First-principles data

crystal & system & theory & remark & shortest bond from adsorbate O to surface Hf [Å] & shortest hydrogen bond (O-H···O, from the adsorbate's H to the acceptor) [Å] & largest change in C-O bond length on adsorption [Å] & largest change in O-H bond length on adsorption [Å] & largest change in C-H bond length on adsorption [Å] \\
\hline
EtOH adsorbed on bare monoclinic HfO2(001) & coverage 0.95 per nm², intact & r2SCAN+rVV10 & the surface is metastable, as it has a lower form; at best metastable, as a reacted form is lower in r2SCAN+rVV10 & 2.32 & 1.74 & 0.043 & 0.041 & -0.012 \\